First-principles data

Pm-3m PrHg(100) on Fm-3m PbS(100)
functional: r2SCAN+rVV10
shortest distance across: 2.75 Å
interface dipole: -0.937 eV

F-43m BeSe(110)/I-42d CuGaS<sub>2</sub>(110) stack
functional: r2SCAN+rVV10
work of separation: 1.39 J/m²
shortest distance across: 2.07 Å
interface dipole: -0.0295 eV

MoSe2 on SnSb2Te4
functional: r2SCAN+rVV10
binding energy: 15.8 meV/Å²
spacing: 3.58 Å
interface dipole: 0.0380 eV

TbCr<sub>2</sub>Si<sub>2</sub>C(001) slab in P4/mmm
functional: r2SCAN meta-GGA
work function: 2.82 eV

Fm-3m Pb(111)/Fm-3m SrS(100) stack
functional: r2SCAN+rVV10
remark: this method failed a lab check: work of separation
work of separation: 0.487 J/m²

P63/mmc Dy(0001) on Fddd TiSi2(001)
functional: r2SCAN+rVV10
work of separation: 3.06 J/m²
shortest distance across: 2.70 Å
contact potential: -0.257 eV

Hf<sub>3</sub>AlC in Cmcm
functional: r2SCAN meta-GGA
formation energy: -0.68 eV/atom

Fm-3m PbS(110)/Fd-3m Ca<sub>2</sub>Ta<sub>2</sub>O<sub>7</sub>(110) stack
functional: r2SCAN+rVV10
work of separation: 0.541 J/m²
shortest distance across: 2.29 Å
interface dipole: 1.16 eV

F-43m GaSb(110)/I4/mmm OsAl<sub>2</sub>(101) heterojunction, fit 2
functional: r2SCAN+rVV10 with HSE06 band edges
valence offset (film less substrate): -0.220 eV
conduction offset (film less substrate): -0.640 eV

Fd-3m ScNi<sub>2</sub>(111)/P6<sub>3</sub>/mmc K<sub>3</sub>P(0001) stack
functional: r2SCAN+rVV10
shortest distance across: 2.49 Å
interface dipole: 2.05 eV

P6<sub>3</sub>/mmc Ti(0001)/Fm-3m TiC(100) stack, fit 2
functional: r2SCAN+rVV10
work of separation: 4.08 J/m²
shortest distance across: 2.12 Å
contact potential: -0.00370 eV

zircon GdVO<sub>4</sub>
functional: HSE06 hybrid DFT
theoretical band gap: 4.52 eV

Fm-3m Au(111)/P2<sub>1</sub>/m ZrS<sub>3</sub>(001) stack
functional: r2SCAN+rVV10
remark: this method failed a lab check: work of separation
work of separation: 0.601 J/m²

GaTi<sub>3</sub>N<sub>2</sub> in P6<sub>3</sub>/mmc
functional: r2SCAN meta-GGA
volume: 11.8 Å³/atom

P63/mmc AuSn(0001) on C2/m Sb2AsS2(20-1)
functional: r2SCAN+rVV10
remark: this method failed a lab check: work of separation
work of separation: 0.304 J/m²

Fm-3m Al(100) on R-3m Ba3Nb2O8(01-12)
functional: r2SCAN+rVV10
shortest distance across: 1.81 Å
interface dipole: 2.04 eV

R-3m Y2C(0001) on Fm-3m Cu(111), fit 4
functional: r2SCAN+rVV10
work of separation: 2.90 J/m²
shortest distance across: 2.74 Å
contact potential: -1.11 eV

I4/mmm WSi<sub>2</sub>(001)/I-4 Ti<sub>3</sub>Ge(100) stack
functional: r2SCAN+rVV10
work of separation: 3.92 J/m²
shortest distance across: 2.37 Å
contact potential: 0.683 eV

amorphous SiO2/HfO2 with an oxide layer of 75% Ta and 25% Ca
functional: r2SCAN meta-GGA
remark: a learned potential made the glass
threshold shift: -0.268 V
added thickness: 3.00 Å
energy per cation from its crystalline oxide: -0.116 eV

PtTeSe/MoTeS van der Waals heterostructure
functional: HSE06 with r2SCAN's spin-orbit shift
theoretical lower sheet's gap: 1.49 eV
theoretical upper sheet's gap: 1.13 eV

Fm-3m Ba<sub>2</sub>MgWO<sub>6</sub>(100)/F-43m ZnSe(100) stack, fit 2
functional: r2SCAN+rVV10
work of separation: 1.30 J/m²
shortest distance across: 1.90 Å
interface dipole: -2.52 eV

Rh<sub>3</sub>Si<sub>4</sub> in Pnma
functional: r2SCAN meta-GGA
work of adhesion to MgO(001) by r2SCAN: 0.58 J/m²
wetting ratio with MgO(001) by r2SCAN: 0.15

ZrSeS/antimonene van der Waals heterostructure
functional: r2SCAN+rVV10
remark: unreliable, as it has next to no gap
binding energy: 12.9 meV/Å²
spacing: 3.47 Å
interface dipole: 0.222 eV

Fm-3m PbS(100)/Pm-3m SrZrO<sub>3</sub>(100) heterojunction
functional: r2SCAN+rVV10 with HSE06 band edges
valence offset (film less substrate): 1.99 eV
conduction offset (film less substrate): -2.41 eV